DFT results

compound	case	theory	shortest C-F distance [Å]	shortest C-I distance [Å]
gaseous CF2I2⁺	doublet, rearranged, cation of: difluorodiiodomethane	ωB97X-D3(BJ)	1.306	2.147